GGA-PBEsol run on MgAgAlSe3 (space group Cm), Cm order with 57% unlike pairs (remark: doubtful: it relaxed to a cell whose proportions differ from the given one's by over 8%) finished: energy relative to the Cm ordering with 71% unlike pairs = 56.14 meV per atom